silanol-terminated SiO2 (α-cristobalite, (101) face) with 4.9 single ≡Si–OH sites per nm², F atom (bonded to Al; accepting 2 H bonds from O) of intact adsorbed AlMe2F, coverage 0.61 per nm² by HSE06 ΔSCF on r²SCAN+rVV10 geometries (remark: not checked against measurements) -> core-level F 1s binding-energy shift (relative to F bonded to Al in gaseous AlMe2F) -0.21 eV
bare Si(100), with buckled dimers (p(2×2)), F atom (bonded to Si of the surface; one of 3 alike) of reacted SF6 (split into F3S (on Si) and 3 × F (on Si)), coverage 0.85 per nm² by HSE06 ΔSCF on r²SCAN+rVV10 geometries (remark: not checked against measurements; other products may be lower) -> core-level F 1s binding-energy shift (relative to F bonded to S in gaseous SF6) -4.52 eV
pristine Ru(0001), F atom (bonded to C, and to Ru of the surface) of intact adsorbed CF2, coverage 0.99 per nm² by RPBE ΔSCF on r²SCAN+rVV10 geometries (remark: not checked against measurements) -> core-level F 1s binding-energy shift (relative to F bonded to C in gaseous CF2, after adding the adsorbate-free surface's work function) -5.41 eV
a-Al2O3 functionalized with OH at 7.2 groups/nm², F atom (bonded to Xe, and to Al of the surface) of intact adsorbed XeF2, coverage 0.90 per nm² by HSE06 ΔSCF on r²SCAN+rVV10 geometries (remark: not checked against measurements; one small patch, and a learned potential made the glass; the surface is metastable, as it has a lower form; at best metastable, as a reacted form is lower; less sure, as electrons probably drifted into a level that the hole pulls down) -> core-level F 1s binding-energy shift (relative to F bonded to Xe in gaseous XeF2) -0.14 eV
amorphous HfO2 with 6.7 OH per nm², F atom (bonded to H; accepting an H bond from O) of intact adsorbed HF, coverage 0.84 per nm² by r²SCAN ΔSCF on r²SCAN+rVV10 geometries (remark: not checked against measurements; one small patch, and a learned potential made the glass; partly dissociated, with a bond stretched by over 18%; at best metastable, as a reacted form is lower) -> core-level F 1s binding-energy shift (relative to F bonded to H in gaseous HF) -5.05 eV, initial-state part of the F 1s shift (relative to F bonded to H in gaseous HF) -2.22 eV, final-state (screening) part of the F 1s shift (relative to F bonded to H in gaseous HF) -2.83 eV
CoSi2(111) without adsorbates, its outer trilayer consisting of one Co plane between two Si planes, F atom (bonded to C; F-C 1.34 Å; one of 2 alike) of intact adsorbed hexafluorobutadiene, coverage 0.91 per nm² by r²SCAN ΔSCF on r²SCAN+rVV10 geometries (remark: not checked against measurements; at best metastable, as a reacted form is lower) -> core-level F 1s binding-energy shift (relative to F bonded to C in gaseous C4F6, 1.35 Å from its heavy neighbour, after adding the adsorbate-free surface's work function) -2.00 eV, initial-state part of the F 1s shift (relative to F bonded to C in gaseous C4F6, 1.35 Å from its heavy neighbour, after adding the adsorbate-free surface's work function) 0.15 eV, final-state (screening) part of the F 1s shift (relative to F bonded to C in gaseous C4F6, 1.35 Å from its heavy neighbour, after adding the adsorbate-free surface's work function) -2.15 eV
amorphous Si3N4 with 4.3 NH2 and 4.3 NH per nm², F atom (bonded to Si of the surface) of reacted NF3 (split into N2 (with N from the slab, with no bond to the surface), 2 × F (on Si) and HF (with H from the slab, with no bond to the surface)), coverage 0.86 per nm² by r²SCAN ΔSCF on r²SCAN+rVV10 geometries (remark: not checked against measurements; one small patch, and a learned potential made the glass; the surface is metastable, as it has a lower form; other products may be lower) -> core-level F 1s binding-energy shift (relative to F bonded to N in gaseous NF3) -4.78 eV, initial-state part of the F 1s shift (relative to F bonded to N in gaseous NF3) -3.51 eV, final-state (screening) part of the F 1s shift (relative to F bonded to N in gaseous NF3) -1.27 eV
clean NiSi(010) surface (indexed in Pnma with b as the shortest axis), F atom (bonded to Si of the surface; one of 2 alike) of reacted octafluorocyclobutane (split into C4F6 (with no bond to the surface) and 2 × F (on Si)), coverage 0.89 per nm² by RPBE ΔSCF on r²SCAN+rVV10 geometries (remark: not checked against measurements; the thin slab distorts; the surface is metastable, as it has a lower form; other products may be lower) -> core-level F 1s binding-energy shift (relative to F bonded to C in gaseous C4F8, after adding the adsorbate-free surface's work function) -4.98 eV
dimerized (100) surface of Si0.5Ge0.5 with (2×1) periodicity and one hydrogen atom adsorbed on each dimer atom, F atom (bonded to Si of the surface; one of 2 alike) of reacted SF6 (split into F4S (with no bond to the surface) and 2 × F (on Si)), coverage 0.82 per nm² by PBEsol ΔSCF on r²SCAN+rVV10 geometries (remark: not checked against measurements; one random arrangement of the alloy; other products may be lower) -> core-level F 1s binding-energy shift (relative to F bonded to S in gaseous SF6) -4.30 eV
bare (10-10) face of AlN, F atom (bonded to Al of the surface; F-surface Al 1.67 Å; one of 2 alike) of reacted NF3 (split into N (on N) and 3 × F (on Al)), coverage 1.08 per nm² by HSE06 ΔSCF on r²SCAN+rVV10 geometries (remark: not checked against measurements; other products may be lower) -> core-level F 1s binding-energy shift (relative to F bonded to N in gaseous NF3) -6.00 eV
monoclinic ZrO2 (P21/c), Si on Zr's site next to interstitial F, charge -1, atom: F with 1 Si at 1.54 Å, part of the defect by r²SCAN ΔSCF (remark: such values missed their lab check, which had only other elements) -> core-level F 1s binding-energy shift (relative to F on O's site at charge +1) -0.54 eV, initial-state part of the F 1s shift (relative to F on O's site at charge +1) -1.26 eV, final-state (screening) part of the F 1s shift (relative to F on O's site at charge +1) 0.72 eV
pristine Ir(111), F atom (bonded to Si; one of 2 alike) of intact adsorbed SiF2, coverage 0.98 per nm² by PBEsol ΔSCF on r²SCAN+rVV10 geometries (remark: not checked against measurements) -> core-level F 1s binding-energy shift (relative to F bonded to Si in gaseous SiF2, after adding the adsorbate-free surface's work function) -2.58 eV
pristine Al(111), F atom (bonded to Al of the surface) of reacted WF6 (split into F5W (on Al) and F (on Al)), coverage 0.91 per nm² by PBEsol ΔSCF on r²SCAN+rVV10 geometries (remark: not checked against measurements; other products may be lower) -> core-level F 1s binding-energy shift (relative to F bonded to W in gaseous WF6, after adding the adsorbate-free surface's work function) -5.51 eV
bare TiN(100), F atom (bonded to Ti of the surface) of reacted hexafluorobutadiene (split into C4F5 (on Ti) and F (on Ti)), coverage 0.86 per nm² by r²SCAN ΔSCF on r²SCAN+rVV10 geometries (remark: not checked against measurements; other products may be lower) -> core-level F 1s binding-energy shift (relative to F bonded to C in gaseous C4F6, 1.35 Å from its heavy neighbour, after adding the adsorbate-free surface's work function) -7.06 eV, initial-state part of the F 1s shift (relative to F bonded to C in gaseous C4F6, 1.35 Å from its heavy neighbour, after adding the adsorbate-free surface's work function) -3.80 eV, final-state (screening) part of the F 1s shift (relative to F bonded to C in gaseous C4F6, 1.35 Å from its heavy neighbour, after adding the adsorbate-free surface's work function) -3.26 eV
pristine Rh(111), F atom (bonded to C) of intact adsorbed CF, coverage 1.01 per nm² by PBEsol ΔSCF on r²SCAN+rVV10 geometries (remark: not checked against measurements) -> core-level F 1s binding-energy shift (relative to F bonded to H in gaseous HF, after adding the adsorbate-free surface's work function) -3.21 eV
pristine Cu(111), F atom (in F3S, which has no bond to the surface; bonded to S; one of 3 alike) of reacted SF6 (split into F3S (with no bond to the surface) and 3 × F (on Cu)), coverage 1.14 per nm² by RPBE ΔSCF on r²SCAN+rVV10 geometries (remark: not checked against measurements; other products may be lower; a charge-transfer final state, so the main line may lie higher) -> core-level F 1s binding-energy shift (relative to F bonded to S in gaseous SF6, after adding the adsorbate-free surface's work function) -2.65 eV
bare amorphous InGaZnO4, F atom (bonded to Xe, and to In of the surface) of intact adsorbed XeF2, coverage 0.86 per nm² by PBEsol ΔSCF on r²SCAN+rVV10 geometries (remark: not checked against measurements; one small patch, and a learned potential made the glass; at best metastable, as a reacted form is lower; less sure, as electrons probably drifted into a level that the hole pulls down) -> core-level F 1s binding-energy shift (relative to F bonded to Xe in gaseous XeF2) -0.60 eV
β-Ga2O3, carbon–fluorine complex (C_{O}–F_{O}), charge +1, on the O site with 3 Ga at 1.84 to 1.94 Å, atom: F with 3 Ga at 1.91 to 2.26 Å, part of the defect by r²SCAN ΔSCF (remark: such values missed their lab check, which had only other elements) -> core-level F 1s binding-energy shift (relative to F on O's site at charge +1) -0.19 eV, initial-state part of the F 1s shift (relative to F on O's site at charge +1) -0.15 eV, final-state (screening) part of the F 1s shift (relative to F on O's site at charge +1) -0.04 eV
bare RuAl(110), F atom (bonded to W) of intact adsorbed WF6, coverage 1.00 per nm² by r²SCAN ΔSCF on r²SCAN+rVV10 geometries (remark: not checked against measurements; partly dissociated, with a bond stretched by over 18%; at best metastable, as a reacted form is lower) -> core-level F 1s binding-energy shift (relative to F bonded to W in gaseous WF6, after adding the adsorbate-free surface's work function) -5.09 eV, initial-state part of the F 1s shift (relative to F bonded to W in gaseous WF6, after adding the adsorbate-free surface's work function) -2.36 eV, final-state (screening) part of the F 1s shift (relative to F bonded to W in gaseous WF6, after adding the adsorbate-free surface's work function) -2.73 eV
pristine Mo(110), F atom (in C4F4; bonded to C; one of 2 alike) of reacted hexafluorobutadiene (split into C4F4 (on Mo) and 2 × F (on Mo)), coverage 0.89 per nm² by PBEsol ΔSCF on r²SCAN+rVV10 geometries (remark: not checked against measurements; other products may be lower) -> core-level F 1s binding-energy shift (relative to F bonded to C in gaseous C4F6, 1.31 Å from its heavy neighbour, after adding the adsorbate-free surface's work function) -3.94 eV
bare C54-TiSi2(001), F atom (in C4F5; bonded to C; F-C 1.36 Å; one of 4 alike) of reacted octafluorocyclobutane (split into F (on Ti), C4F5 (on Ti) and 2 × F (on Si and Ti)), coverage 0.64 per nm² by r²SCAN ΔSCF on r²SCAN+rVV10 geometries (remark: not checked against measurements; the thin slab distorts; the surface is metastable, as it has a lower form; other products may be lower) -> core-level F 1s binding-energy shift (relative to F bonded to C in gaseous C4F8, after adding the adsorbate-free surface's work function) -4.29 eV, initial-state part of the F 1s shift (relative to F bonded to C in gaseous C4F8, after adding the adsorbate-free surface's work function) -2.30 eV, final-state (screening) part of the F 1s shift (relative to F bonded to C in gaseous C4F8, after adding the adsorbate-free surface's work function) -1.99 eV
bare NiAl(110), F atom (bonded to Al of the surface; one of 2 alike) of reacted SF6 (split into F3S (on Ni) and 3 × F (on Al)), coverage 1.08 per nm² by PBEsol ΔSCF on r²SCAN+rVV10 geometries (remark: not checked against measurements; other products may be lower) -> core-level F 1s binding-energy shift (relative to F bonded to S in gaseous SF6, after adding the adsorbate-free surface's work function) -6.43 eV
pristine W(110), F atom (bonded to W of the surface) of reacted hexafluorobutadiene (split into 3 × F (on W) and C4F3 (on W)), coverage 0.88 per nm² by RPBE ΔSCF on r²SCAN+rVV10 geometries (remark: not checked against measurements; other products may be lower) -> core-level F 1s binding-energy shift (relative to F bonded to C in gaseous C4F6, 1.31 Å from its heavy neighbour, after adding the adsorbate-free surface's work function) -6.11 eV